orthorhombic Ag2GeO3 in P212121 by r2SCAN -> ε_inf 5.36, vibrational part of the static dielectric constant 4.23, refraction index 2.32, Δn 0.135, below-bandgap Fresnel reflectance 0.157, electronic polarizability 12.2 Å³ per formula unit